DFT results

Crystal	Functional	Remark	Result
C2/c CaAl4O7(100) on Ibam SiSe2(110)	r2SCAN+rVV10 with HSE06 band edges	-	valence offset (film less substrate) -0.40 eV; conduction offset (film less substrate) 2.82 eV
P-4m2 AlInAs2(001) [zincblende (100)] on I-42d CdGeAs2(100), fit 4	r2SCAN+rVV10	not checked against measurements	valence offset (film less substrate) -0.26 eV; conduction offset (film less substrate) 0.75 eV
Pm-3m Na3OCl(110) on a Pnma La2TiO5(001) substrate	r2SCAN+rVV10 with HSE06 band edges	-	valence offset (film less substrate) 1.12 eV; conduction offset (film less substrate) -0.31 eV
Cmcm SnSe(010) on an I-42d CuAlTe2(001) substrate	r2SCAN+rVV10 with HSE06 band edges	-	valence offset (film less substrate) 1.15 eV; conduction offset (film less substrate) -0.47 eV
Fd-3m Ge(111) on a P-3m1 SrMg2Sb2(0001) substrate	r2SCAN+rVV10 with HSE06 band edges	-	valence offset (film less substrate) 0.28 eV; conduction offset (film less substrate) -0.34 eV
Fm-3m NaH(100) on Fm-3m Rb2Se(111)	r2SCAN+rVV10 with HSE06 band edges	-	valence offset (film less substrate) -0.84 eV; conduction offset (film less substrate) 1.43 eV
I-42d CuAlSe2(110) on a F-43m AlP(110) substrate	r2SCAN+rVV10 with HSE06 band edges	-	valence offset (film less substrate) 0.32 eV
P4/nmm BaHfN2(001) on a F-43m ScPdSb(100) substrate	r2SCAN+rVV10 with HSE06 band edges	-	valence offset (film less substrate) -0.27 eV; conduction offset (film less substrate) 1.47 eV
Ia-3 Dy2O3(110) on a P-4m2 Si3Ge(112) [diamond structure (110)] substrate	r2SCAN+rVV10 with HSE06 band edges	4f levels left out	valence offset (film less substrate) -3.97 eV; conduction offset (film less substrate) 0.69 eV
P2/c ScNbO4(010) on a P42/mcm AgTaF6(001) substrate	r2SCAN+rVV10 with HSE06 band edges	-	valence offset (film less substrate) 0.84 eV; conduction offset (film less substrate) 0.78 eV
F-43m CdSe(110) on F-43m CuI(110)	r2SCAN+rVV10 with HSE06 band edges	not checked against measurements	valence offset (film less substrate) -0.62 eV; conduction offset (film less substrate) -1.79 eV
R-3c AlF3(10-14) on a Cmc21 Sr2Nb2O7(010) substrate	r2SCAN+rVV10 with HSE06 band edges	-	valence offset (film less substrate) -1.96 eV; conduction offset (film less substrate) 4.73 eV
I-42d CuInSe2(101) on an I-42d ZnGeAs2(101) substrate, fit 2	HSE06	this method missed its lab check	valence offset (film less substrate) -0.19 eV; conduction offset (film less substrate) -0.50 eV
F-43m AgI(110) on Fd-3m La2Hf2O7(110)	r2SCAN+rVV10 with HSE06 band edges	-	valence offset (film less substrate) 1.58 eV; conduction offset (film less substrate) -2.05 eV
F-43m AlAs(110) on an I-42d MgGeAs2(110) substrate	r2SCAN+rVV10 with HSE06 band edges	not checked against measurements	valence offset (film less substrate) -0.27 eV; conduction offset (film less substrate) 0.19 eV
P21/c La2Si2O7(100) on a P63/mmc BaAgSb(0001) substrate	r2SCAN+rVV10 with HSE06 band edges	-	valence offset (film less substrate) -5.11 eV; conduction offset (film less substrate) 1.49 eV
Fd-3m MgAl2O4(110) on a Fd-3m Co3O4(110) substrate	r2SCAN+rVV10 with HSE06 band edges	-	valence offset (film less substrate) -1.82 eV; conduction offset (film less substrate) 2.25 eV
P21/c Ba3P14(011) on an I-42m Ag2BaGeS4(100) substrate	r2SCAN+rVV10 with HSE06 band edges	-	valence offset (film less substrate) -0.05 eV; conduction offset (film less substrate) 0.75 eV
I41/amd ZrSiO4(100) on an I4/mmm Bi2O2Se(101) substrate	r2SCAN+rVV10 with HSE06 band edges	-	valence offset (film less substrate) -4.36 eV
I-42d MgGeAs2(101) on an I-42d MgGeP2(101) substrate, fit 2	HSE06	this method missed its lab check	valence offset (film less substrate) 0.54 eV; conduction offset (film less substrate) -0.02 eV
I-42d AgInTe2(001) on a F-43m CdTe(100) substrate, fit 2	HSE06	not checked against measurements	valence offset (film less substrate) 0.39 eV; conduction offset (film less substrate) -0.10 eV
F-43m AlSb(110) on a F-43m CdSe(110) substrate	r2SCAN+rVV10	-	valence offset (film less substrate) 1.15 eV
P63/mmc AgAlO2(10-10) on a Fm-3m MgO(100) substrate	r2SCAN+rVV10 with HSE06 band edges	-	valence offset (film less substrate) -0.31 eV; conduction offset (film less substrate) -4.12 eV
P-3m1 ZrSe2(0001) on a Pm-3m CsHgF3(100) substrate	r2SCAN+rVV10 with HSE06 band edges	-	valence offset (film less substrate) 0.27 eV; conduction offset (film less substrate) -1.22 eV